First-principles data

## tetragonal YZnAsO in P4/nmm, neutral vacant Y site (Va_Y), μ_Y at the Y-rich limit
r²SCAN results
unrelaxed E_form: 9.64 eV